DFT results

Crystal; Symmetry; Case; Theory; Remark; Surface energy [J/m2]; observed
beta-Si3N4; P63/m; (0001) surface, 5.8 Å film; DFT-PBE; doubtful: it includes the strain energy of another functional's geometry; 2.72; Si3N4 (phase not stated): mean surface energy = 1.8 J/m² (powder, clean, not oxidised)
In2Ga2P3Bi; Cm; (010) face, film thickness 10.2 Å; DFT-PBEsol; -; 0.48; -
BaH2; Pnma; (001) face, film thickness 11.6 Å; PBEsol+D3(BJ); doubtful: it includes the strain energy of another functional's geometry; 0.73; -
YLaO3; P-3m1; (11-20) face, film thickness 3.8 Å; DFT-PBEsol; -; 1.03; -
hexagonal NiTe; -; (11-20) face, film thickness 4.0 Å; DFT-r2SCAN; -; 0.30; -
fluorite-type Al2Pt; -; (111) face, film thickness 13.6 Å; PET-OMat-S (machine-learned potential); -; 1.06; -
theta-Al2O3; -; (001) face, film thickness 16.5 Å; BLYP; doubtful: it includes the strain energy of another functional's geometry; 1.47; Al2O3 (phase not stated): mean surface energy = 0.905 J/m² (polycrystal)
AuSn2Sb2; Aea2; (100) surface, 13.1 Å film; PBE+D3(BJ); doubtful: it includes the strain energy of another functional's geometry; 0.48; -
ZrGeO4; I41/a; (001) surface, 5.3 Å film; optB88-vdW; doubtful: it includes the strain energy of another functional's geometry; 1.28; -
W3Ta2Ti; P2/m; (100) face, film thickness 5.6 Å; DFT-PBEsol; doubtful: it includes the strain energy of another functional's geometry; 3.35; -
ScKO2; R-3m; (11-20) face, film thickness 8.0 Å; SevenNet-l3i5 (machine-learned potential); -; 0.91; -
MgCd2SeTe2; P3m1; (11-20) face, film thickness 6.8 Å; PET-OMat-S (machine-learned potential); -; 0.26; -
Ti3Se4; P63/m; (0001) surface, 5.3 Å film; PET-OMat-S (machine-learned potential); -; 0.67; -
FeCo; P21/m; (010) face, film thickness 4.0 Å; EAM (force field); -; 1.79; -
TiO2-II; -; (100) face, film thickness 4.5 Å; MACE-MPA-0+D3(BJ) (machine-learned potential); -; 1.41; TiO2 (rutile, P42/mnm): mean surface energy = 2.2 J/m² (surface enthalpy)
CdTe; -; (110) face, film thickness 14.0 Å; Stillinger-Weber (force field); -; 0.55; -